DFT results

Sc2STe2 [#8]; MACE-MPA-0+D3(BJ) (machine-learned potential); lowest optical phonon frequency at Γ (imaginary shown as negative) 44.49 cm^-1